compound & case & functional & remark & result \\
\hline
bare Ru(0001) surface & reaction C6H5S* + H2O → PhSH + OH* at a full inhibitor layer of benzenethiol (bound by PhSH → C6H5S* + ½ H2; 1.9 per nm²), 1.57 nm² surface unit cell, gas-phase pressure of 10 Pa & transition-state theory on r2SCAN+rVV10 & this method missed its lab check on layers' densities and losses; the loss may only thin the layer & log10(net TOF / s⁻¹) at 150 °C, without competing reactions -38.3; log10(net TOF / s⁻¹) at 250 °C, without competing reactions -29.5; log10(net TOF / s⁻¹) at 350 °C, without competing reactions -23.5; log10(net TOF / s⁻¹) at 450 °C, without competing reactions -19.2 \\
a-HfO2 slab with 6.7 surface OH per nm² & reaction OctSH → C8H17S* + H* (by S-H scission; OctSH = 1-octanethiol), 2.39 nm² surface unit cell, gas-phase pressure of 10 Pa & transition-state theory on HSE06-D3(BJ)//r2SCAN+rVV10 & r2SCAN+rVV10 missed its lab check on sticking probabilities; one patch of a glass that a learned potential made; the product can fall back, so it assumes a further step that takes 1 s; the product is barely a minimum; with estimated vibrations & log10(net TOF / s⁻¹) at 150 °C, without competing reactions -4.5; log10(net TOF / s⁻¹) at 250 °C, without competing reactions -3.8; log10(net TOF / s⁻¹) at 350 °C, without competing reactions -5.2; log10(net TOF / s⁻¹) at 450 °C, without competing reactions -6.7 \\
amorphous WO3 slab with a surface OH density of 4.1 per nm², modeling the native oxide on tungsten & reaction O-H* + HfCl4 → O-HfCl3* + HCl at a full inhibitor layer of 3-hexyne (bound by hexyne + H* → C6H11*; 2.7 per nm²), 1.46 nm² surface unit cell, gas-phase pressure of 10 Pa & transition-state theory on optB88-vdW//r2SCAN+rVV10 & not checked against measurements; from a constrained structure, not a true saddle; one patch of a glass that a learned potential made; the products lie above the transition state; the separated products may be too high; with estimated vibrations & log10(net TOF / s⁻¹) at 150 °C, without competing reactions -6.4; log10(net TOF / s⁻¹) at 250 °C, without competing reactions -5.1; log10(net TOF / s⁻¹) at 350 °C, without competing reactions -4.3 \\
bare TiN(100) slab & reaction [C5H7N2]* + Ru(tmm)(CO)3 → [C5H7N2]Ru(tmm)(CO)2* + CO (Ru(tmm)(CO)3 = tricarbonyl(trimethylenemethane)ruthenium) at a full inhibitor layer of 1,3-dimethylimidazol-2-ylidene (bound by IMe → C5H7N2* + ½ H2; 3.4 per nm²), less one molecule per cell,, 1.78 nm² surface unit cell, gas-phase pressure of 10 Pa & transition-state theory on rev-vdW-DF2//r2SCAN+rVV10 & not checked against measurements; from a constrained structure, not a true saddle; the final products' energy is unknown; with estimated vibrations & log10(net TOF / s⁻¹) at 150 °C, without competing reactions -40.2; log10(net TOF / s⁻¹) at 250 °C, without competing reactions -32.9; log10(net TOF / s⁻¹) at 350 °C, without competing reactions -28.0 \\
bare Cu(111) surface & reaction Ru(EtCp)2 → Ru(EtCp)* + EtCp* (Ru(EtCp)2 = bis(ethylcyclopentadienyl)ruthenium) at a full inhibitor layer of 1,3-diisopropylimidazol-2-ylidene (bound by IiPr → IiPr*; 1.3 per nm²), 1.48 nm² surface unit cell, gas-phase pressure of 10 Pa & transition-state theory on optB88-vdW//r2SCAN+rVV10 & not checked against measurements; the product can fall back, so it assumes a further step that takes 1 s; with estimated vibrations & log10(net TOF / s⁻¹) at 150 °C, without competing reactions -33.0; log10(net TOF / s⁻¹) at 250 °C, without competing reactions -29.1; log10(net TOF / s⁻¹) at 350 °C, without competing reactions -26.5 \\
bare Pt(111) & reaction Hf(NMe2)4 → C8H23HfN4* + H* (by C-H scission; Hf(NMe2)4 = tetrakis(dimethylamido)hafnium) at a full inhibitor layer of pyridine (bound by pyridine → C5H4N* + ½ H2; 4.2 per nm²), less one molecule per cell,, 1.67 nm² cell, gas at 10 Pa & transition-state theory on r2SCAN+rVV10 & not checked against measurements; assumes that the H is carried off; with estimated vibrations & log10(net TOF / s⁻¹) at 150 °C, without competing reactions -5.0; log10(net TOF / s⁻¹) at 250 °C, without competing reactions -5.2; log10(net TOF / s⁻¹) at 350 °C, without competing reactions -5.3 \\
bare W(110) surface & reaction [C5H8N]* + Hf(NMe2)4 → NMe2* + [C5H8N]Hf(NMe2)3* (Hf(NMe2)4 = tetrakis(dimethylamido)hafnium) at a full inhibitor layer of pentanenitrile (bound by BuCN → C5H8N* + ½ H2; 2.7 per nm²), 1.48 nm² surface unit cell, gas-phase pressure of 10 Pa & transition-state theory on rev-vdW-DF2//r2SCAN+rVV10 & not checked against measurements; the product can fall back, so it assumes a further step that takes 1 s; the top may be a constrained point on the way into the layer; with estimated vibrations & log10(net TOF / s⁻¹) at 150 °C, without competing reactions -24.6; log10(net TOF / s⁻¹) at 250 °C, without competing reactions -23.7; log10(net TOF / s⁻¹) at 350 °C, without competing reactions -23.0 \\
hydroxylated wurtzite ZnO(0001), with 5.6 bridging OH per nm² & reaction O-[C3H9Si]* + Hf(NMe2)4 → O-Hf(NMe2)3* + [C3H9Si]NMe2 (Hf(NMe2)4 = tetrakis(dimethylamido)hafnium) at a full inhibitor layer of (dimethylamino)trimethylsilane (bound by SiMe3(NMe2) + H* → SiC3H9* + C2H7N; 2.8 per nm²), 1.44 nm² cell, gas at 10 Pa & transition-state theory on optB88-vdW//r2SCAN+rVV10 & not checked against measurements; a higher saddle may lie on the way; from a constrained structure, not a true saddle; the polar slab has an unscreened field; the separated products may be too high; with estimated vibrations & log10(net TOF / s⁻¹) at 150 °C, without competing reactions -37.6; log10(net TOF / s⁻¹) at 250 °C, without competing reactions -31.9; log10(net TOF / s⁻¹) at 350 °C, without competing reactions -27.9 \\